Crystal  Symmetry  Theory  Minimum Si–Se interatomic distance [Å]  Minimum Am–Se interatomic distance [Å]  Minimum K–Se interatomic distance [Å]
KAmSiSe4  P21  r2SCAN+rVV10  2.25  2.95  3.32